Simulation summary

At the HSE level, AgCdGaTe3 (No. 122) shows a calculated least direct gap of 1.20 eV.